Computed values

Task: estimate the PBE result for Na2YAuCl6 (space group Fm-3m) (at 2 GPa).
Answer: lattice constant a 10.42 Å, density 3.194 g/cm³, mean distance to the nearest neighbour 2.806 Å, shortest distance from Cl to its first shell of neighbours 2.579 Å, longest distance from Cl to its first shell of neighbours 2.632 Å and change in volume -5.917 %

Q: What does HSE06@PBE give for 1T-SnSe2 (space group P-3m1)?
A: The calculated band gap is 0.9 eV.
Experimentally, SnSe2 (P-3m1) has a band gap of 1.02 eV.

Q: What does PBE give for Ti2TaAl5 (space group Pmm2)?
A: The density of states within about 0.2 eV of the Fermi level is 0.467 states/eV per atom.

Q: What does r2SCAN give for CdHg₂STe₂ (space group No. 156) (remark: without LO-TO splitting)?
A: The top optical phonon is 258 cm-1.

Task: estimate the PBE result for Sm₃Fe₆Ga₂ (space group No. 229).
Answer: lattice constant a 9.063 Å

Q: What does PBEsol give for CoMnO₃ (space group No. 148) (+3% uniaxial strain along [0001])?
A: The calculated band gap is 0.0 eV.

Q: What does PBE give for Hf₂GeSiO₈ (space group No. 119) (on the lattice of Hf2SnSiO8)?
A: The mean distance to the nearest neighbour is 1.805 Å and the mean distance from the Ge site to its 4 nearest neighbours is 1.789 Å.

Task: estimate the LDA result for a sheet of HfSSe (+1.6% uniaxial strain along a shortest lattice vector) (remark: without LO-TO splitting).
Answer: top optical phonon 311 cm-1

Q: What does PBE give for SiNbCN (space group No. 123)?
A: The density of states within about 0.2 eV of the Fermi level is 0.493 states/eV per atom, the mean Fermi velocity is 6.592 10⁵ m/s, the Drude plasma energy (mean over directions) is 8.040 eV, the Drude plasma energy (in the basal plane) is 8.121 eV, the Drude plasma energy (along c) is 7.876 eV and the resistivity times mean free path, ρλ (mean over directions) is 5.883 10⁻¹⁶ Ω m².

Q: What does r2SCAN give for Nb4As3P (space group C2) (-0.8% biaxial strain in the (010) plane)?
A: The volume is 17 Å³/atom.

Task: estimate the PBEsol result for SbAs (space group No. 160).
Answer: lowest optical phonon at the zone centre (negative if imaginary) 116.8 cm⁻¹

Q: What does HSE06@PBE give for antifluorite Mg2Ge (space group Fm-3m)?
A: The calculated band gap is 0.5 eV.
When Mg2Ge (Fm-3m) is measured, the band gap is 0.57 eV (0 K, indirect).

Task: estimate the r2SCAN result for TiWO₅ (space group No. 31) (+2.25% shear strain between [010] and [001]).
Answer: energy relative to the unstrained cell 1.246 meV/atom and shear stress 1.345 GPa

Q: What does LDA give for BaSrZr₂O₆ (space group No. 123)?
A: The lattice constant a is 4.122 Å, the lattice constant c is 8.242 Å, the density is 5.969 g/cm³ and the mean distance to the nearest neighbour is 2.222 Å.

Q: What does GFN1-xTB (tight binding) give for Ga₄NP₃ (space group No. 115) (remark: without LO-TO splitting)?
A: The top optical phonon is 385 cm-1.

Task: estimate the r2SCAN result for Ba₄MnNiO₆ (space group No. 9).
Answer: largest spin moment on one atom 4.240 μB

Task: estimate the PBE+D3(BJ) result for VPtSe₄ (space group No. 164) (on the lattice of SnPtSe4).
Answer: mean distance to the nearest neighbour 2.564 Å and mean distance from the V site to its 6 nearest neighbours 2.586 Å

Task: estimate the PBE result for ZrVTa2Ti2C6 (space group P3m1) (-3% biaxial strain in the (0001) plane, other dimensions held) (remark: doubtful: it includes the strain energy of another functional's geometry).
Answer: energy relative to the unstrained cell 77.16 meV/atom

Q: What does PBE give for Mg6ZnS7 (space group R-3m) (+1.5% uniaxial strain along [0001])?
A: The volume is 18 Å³/atom.

Task: estimate the rVV10 result for SnGeS2 (space group Pmn21) (at 2 GPa).
Answer: lowest optical phonon at the zone centre (negative if imaginary) 45.76 cm⁻¹

Q: What does LDA give for SnTe₂ (space group No. 227)?
A: The volume is 30 Å³/atom.

Q: What does PBE+D3(BJ) give for ScSbSe₂Te (space group No. 160) (remark: without LO-TO splitting)?
A: The top optical phonon is 257 cm-1.

Task: estimate the PBE result for InPbSi (space group No. 194) (on the lattice of LiPbSi).
Answer: density of states within about 0.2 eV of the Fermi level 0.474 states/eV per atom

Task: estimate the MEAM (force field) result for MnFe₃ (space group No. 123).
Answer: energy relative to the C2/m structure -26.58 meV/atom

Q: What does PBEsol give for RuIr (space group No. 166)?
A: The volume is 14 Å³/atom.

Task: estimate the SevenNet-l3i5 (machine-learned potential) result for Fe₅Co₄Pt₂Ni₃ (space group No. 99) (-1.5% uniaxial strain along [001]) (remark: doubtful: it relaxed to a cell whose proportions differ from the given one's by over 8%).
Answer: energy relative to the unstrained cell 0.297 meV/atom and uniaxial stress, positive in tension -0.402 GPa

Q: What does GW (G0W0@PBEsol) give for In₂GaAlO₆ (space group No. 187) (at 8 GPa)?
A: The calculated smallest direct gap is 4.498 eV.

Q: What does PBEsol give for InCu7O4 (space group P2/m) (remark: doubtful)?
A: The lattice constant b is 5.762 Å and the lattice constant c is 6.830 Å.

Q: What does MACE-MPA-0 (machine-learned potential) give for LiBiZr2O6 (space group C2/m) (remark: without LO-TO splitting)?
A: The top optical phonon is 731 cm-1.

Task: estimate the r2SCAN result for a sheet of PbHgSe2 (remark: doubtful).
Answer: ionization energy 6.1 eV

Task: estimate the SevenNet-0 (machine-learned potential) result for Na₂Li₂OI₂ (space group No. 139).
Answer: lowest optical phonon at the zone centre (negative if imaginary) 31.32 cm⁻¹

Task: estimate the PBEsol result for GeSi₂ (space group No. 164) (+3.6% biaxial strain in the (0001) plane).
Answer: volume 22 Å³/atom